Calculated properties

* BiSb3Se3Te3, sheet: GLLB-SC (remark: doubtful) hole mass (harmonic mean over directions) 0.301 m_e
* Bi2SnTe4, freestanding sheet: LDA (remark: without LO-TO splitting) highest zone-center phonon 150 cm⁻¹
* HZO (HfZrO4) [Pc]: PBEsol hole mass (harmonic mean over directions) 1.832 m_e
* hexagonal cesium magnesium chloride [P6_3/mmc], ε_biax = -1.2% in the (0001) plane: PBE (remark: without LO-TO splitting) highest zone-center phonon 362 cm⁻¹